InSbS (space group C2/m, no. 12), 2D sheet, 2-layer-thick film; r2SCAN+D3(BJ); average nearest-neighbour interatomic distance: 2.623 angstrom; thickness excluding van der Waals radii: 8.783 angstrom; average spacing between adjacent layers: 5.647 angstrom
Sc2Zr3N4 (scandium zirconium nitride) (space group P-3m1, no. 164), (10-10)-oriented surface, film 8.3 angstroms in thickness; r2SCAN; average nearest-neighbour interatomic distance: 2.146 angstrom; geometric slab thickness excluding atomic radii: 7.122 angstrom; shortest interatomic distance: 2.019 angstrom
intermetallic Sr5Ca2 (space group C2/c, no. 15), (100)-oriented surface, film 9.1 angstroms in thickness; r2SCAN; average nearest-neighbour interatomic distance: 4.050 angstrom; geometric slab thickness excluding atomic radii: 7.948 angstrom; shortest interatomic distance: 4.023 angstrom
intermetallic CoAu5 (space group P4/mmm, no. 123), (101)-oriented surface, film 11.1 angstroms in thickness; PBEsol; average nearest-neighbour interatomic distance: 2.645 angstrom; geometric slab thickness excluding atomic radii: 10.06 angstrom; shortest interatomic distance: 2.287 angstrom
Co3Ni8 (space group C2/m), (100) surface, 11.3 Å film; PBEsol; average nearest-neighbour interatomic distance: 2.400 angstrom; geometric slab thickness excluding atomic radii: 10.72 angstrom; shortest interatomic distance: 2.341 angstrom
Al5P2AsSb2 (space group R3m), (11-20) surface, 6.1 Å film; HSE06; average nearest-neighbour interatomic distance: 2.444 angstrom; geometric slab thickness excluding atomic radii: 4.985 angstrom; shortest interatomic distance: 2.316 angstrom
Sc3RhIn3Sn2 (space group P-62m), (10-10) surface, 6.3 Å film; r2SCAN; average nearest-neighbour interatomic distance: 2.784 angstrom; geometric slab thickness excluding atomic radii: 4.727 angstrom; shortest interatomic distance: 2.636 angstrom
Sr2CdPAs (space group Cmc2_1, no. 36), (100)-oriented surface, film 8.7 angstroms in thickness; HSE06; average nearest-neighbour interatomic distance: 2.755 angstrom; geometric slab thickness excluding atomic radii: 6.786 angstrom; shortest interatomic distance: 2.550 angstrom
ScHfP2 (scandium hafnium phosphide) (space group I4_1/amd, no. 141), (110)-oriented surface, film 3.7 angstroms in thickness; r2SCAN; average nearest-neighbour interatomic distance: 2.473 angstrom; geometric slab thickness excluding atomic radii: 2.200 angstrom; shortest interatomic distance: 2.457 angstrom
Fe3N2 (iron nitride) (space group Pnma, no. 62), (100)-oriented surface, film 5.7 angstroms in thickness; PBEsol (remark: doubtful); average nearest-neighbour interatomic distance: 1.855 angstrom; geometric slab thickness excluding atomic radii: 4.838 angstrom; shortest interatomic distance: 1.789 angstrom
beta-TiCu3, (100)-oriented surface, film 6.4 angstroms in thickness; r2SCAN; average nearest-neighbour interatomic distance: 2.531 angstrom; geometric slab thickness excluding atomic radii: 4.259 angstrom; shortest interatomic distance: 2.518 angstrom
HfPd2Cu (space group I4/mmm), (100) surface, 5.9 Å film; r2SCAN; average nearest-neighbour interatomic distance: 2.726 angstrom; geometric slab thickness excluding atomic radii: 3.897 angstrom; shortest interatomic distance: 2.697 angstrom
PbSnO3 (lead tin oxide) (space group C2/m, no. 12), (100)-oriented surface, film 12.5 angstroms in thickness; r2SCAN; average nearest-neighbour interatomic distance: 2.107 angstrom; geometric slab thickness excluding atomic radii: 10.84 angstrom; shortest interatomic distance: 2.000 angstrom
Ti5MoC6 (space group C2/m), (010) surface, 4.6 Å film; r2SCAN; average nearest-neighbour interatomic distance: 2.116 angstrom; geometric slab thickness excluding atomic radii: 3.061 angstrom; shortest interatomic distance: 2.076 angstrom
ZrTaCoSi2 (zirconium tantalum cobalt silicide) (space group I-4m2, no. 119), (100)-oriented surface, film 5.7 angstroms in thickness; PBEsol; average nearest-neighbour interatomic distance: 2.464 angstrom; geometric slab thickness excluding atomic radii: 4.442 angstrom; shortest interatomic distance: 2.297 angstrom
intermetallic Nb5Ir4Pd (space group P4/mmm, no. 123), (110)-oriented surface, film 6.0 angstroms in thickness; r2SCAN; average nearest-neighbour interatomic distance: 2.647 angstrom; geometric slab thickness excluding atomic radii: 4.284 angstrom; shortest interatomic distance: 2.540 angstrom
LaRh4Sn6 (space group I-42m), (001) surface, 4.8 Å film; r2SCAN; average nearest-neighbour interatomic distance: 2.681 angstrom; geometric slab thickness excluding atomic radii: 4.057 angstrom; shortest interatomic distance: 2.629 angstrom
CrSi (space group P4/nmm), (101) surface, 10.3 Å film; r2SCAN; average nearest-neighbour interatomic distance: 2.414 angstrom; geometric slab thickness excluding atomic radii: 9.677 angstrom; shortest interatomic distance: 2.368 angstrom
CuGePSe (space group R3m, no. 160), (11-20)-oriented surface, film 17.3 angstroms in thickness; r2SCAN; average nearest-neighbour interatomic distance: 2.287 angstrom; geometric slab thickness excluding atomic radii: 16.28 angstrom; shortest interatomic distance: 2.202 angstrom
intermetallic Ca3In3Sn2 (space group Cmcm, no. 63), (110)-oriented surface, film 8.7 angstroms in thickness; r2SCAN; average nearest-neighbour interatomic distance: 3.079 angstrom; geometric slab thickness excluding atomic radii: 8.000 angstrom; shortest interatomic distance: 2.910 angstrom
Sc2RuCo (space group P4/mmm), (110) surface, 6.6 Å film; r2SCAN; average nearest-neighbour interatomic distance: 2.664 angstrom; geometric slab thickness excluding atomic radii: 4.444 angstrom; shortest interatomic distance: 2.566 angstrom
HfSSe (space group Cm, no. 8), 2D sheet, 2-layer-thick film; HSE06+D3; average nearest-neighbour interatomic distance: 2.572 angstrom; thickness excluding van der Waals radii: 9.477 angstrom; average spacing between adjacent layers: 6.251 angstrom
WV2O6 (space group P42/mnm), (001) surface, 4.3 Å film; PBEsol; average nearest-neighbour interatomic distance: 1.874 angstrom; geometric slab thickness excluding atomic radii: 2.678 angstrom; shortest interatomic distance: 1.861 angstrom
Ta2NbP3 (tantalum niobium phosphide) (space group R32, no. 155), (10-10)-oriented surface, film 4.9 angstroms in thickness; r2SCAN; average nearest-neighbour interatomic distance: 2.482 angstrom; geometric slab thickness excluding atomic radii: 3.759 angstrom; shortest interatomic distance: 2.465 angstrom
Cs3K2AuAs2 (cesium potassium gold arsenide), (11-20)-oriented film, about 9 Å thick, orientation given in the ordered crystal's axes, with indium in place of the outermost gold; PBEsol; average nearest-neighbour interatomic distance: 3.187 angstrom; thickness excluding van der Waals radii: 8.423 angstrom; d_NN between a substituted site and the rest of the film: 2.801 angstrom
SrNi2Ge (strontium nickel germanide) (space group R-3m, no. 166), (10-10)-oriented surface, film 9.4 angstroms in thickness; r2SCAN; average nearest-neighbour interatomic distance: 2.466 angstrom; geometric slab thickness excluding atomic radii: 8.504 angstrom; shortest interatomic distance: 2.253 angstrom
intermetallic Ni4Al, (001)-oriented film, thickness ≈ 7 Å, In substituted for the outermost Al; PBEsol; average nearest-neighbour interatomic distance: 2.412 angstrom; thickness excluding van der Waals radii: 6.118 angstrom; d_NN between a substituted site and the rest of the film: 2.588 angstrom
V3PO7 (space group R3m), (11-20) surface, 4.0 Å film; HSE06; average nearest-neighbour interatomic distance: 1.668 angstrom; geometric slab thickness excluding atomic radii: 2.766 angstrom; shortest interatomic distance: 1.530 angstrom
NaTlO2 (sodium thallium oxide) (space group I4_1/amd, no. 141), (101)-oriented surface, film 4.3 angstroms in thickness; HSE06; average nearest-neighbour interatomic distance: 2.139 angstrom; geometric slab thickness excluding atomic radii: 3.289 angstrom; shortest interatomic distance: 2.064 angstrom
LuYO4, (010) film, about 7 Å thick (on the ordered crystal's own axes), with La for the outermost Lu; PBEsol; average nearest-neighbour interatomic distance: 1.949 angstrom; thickness excluding van der Waals radii: 5.749 angstrom; d_NN between a substituted site and the rest of the film: 2.269 angstrom
intermetallic BaSrIn (space group F-43m, no. 216), (110)-oriented surface, film 11.5 angstroms in thickness; r2SCAN; average nearest-neighbour interatomic distance: 3.469 angstrom; geometric slab thickness excluding atomic radii: 8.900 angstrom; shortest interatomic distance: 3.417 angstrom
intermetallic MnCo5Ga4 (space group P4/mmm, no. 123), (110)-oriented surface, film 6.0 angstroms in thickness; PBEsol; average nearest-neighbour interatomic distance: 2.405 angstrom; geometric slab thickness excluding atomic radii: 4.391 angstrom; shortest interatomic distance: 2.347 angstrom